When Ge3Si2C in P3m1 (+3% shear strain between [11-20] and [0001]) is calculated with SevenNet-0 (machine-learned potential) (remark: doubtful: it relaxed to a cell whose proportions differ from the given one's by over 8%), the energy relative to the unstrained cell is 1.414 meV/atom and the shear stress is 0.864 GPa. We ran DFT (LDA) on RbLi2BrCl2 in Immm (-0.8% uniaxial strain along [010]) and found that its energy relative to the unstrained cell is 0.172 meV/atom and its uniaxial stress, positive in tension is -0.271 GPa. We ran PET-MAD-S 1.6+D3(BJ) (machine-learned potential) on GaZnF5 in #71 (+3% strain along [100], no Poisson relaxation) and found that its energy relative to the unstrained cell is 7.427 meV/atom and its uniaxial stress, positive in tension is 6.105 GPa. When Ta3NbO6 in P-1 (-2.4% uniaxial strain along [100]) is calculated with PET-OMAD-S (machine-learned potential), the energy relative to the unstrained cell is 6.142 meV/atom and the uniaxial stress, positive in tension is -5.995 GPa.